{"compound": "CuPt3Y2", "space_group": "R-3m, rhombohedral", "method": "DFT-PBEsol", "elastic constant C33 [GPa]": 284.2, "elastic constant C44 [GPa]": 54.40, "ħω_p (directional average) [eV]": 3.952, "in-plane Drude plasma frequency [eV]": 3.492, "c-axis unscreened plasma energy [eV]": 4.739, "bulk resistivity × MFP, directional mean [10⁻¹⁶ Ω m²]": 14.20}
{"compound": "Ta2CrMn3", "space_group": "R-3m", "method": "DFT-r2SCAN", "remark": "doubtful", "elastic constant C13 [GPa]": 81.88, "elastic constant C33 [GPa]": 319.5, "elastic constant C44 [GPa]": 106.0, "maximum site-projected spin moment [Bohr magnetons]": 2.335, "Hill-averaged Poisson ratio": 0.202, "longitudinal sound speed in the polycrystalline material [km s⁻¹]": 5.284}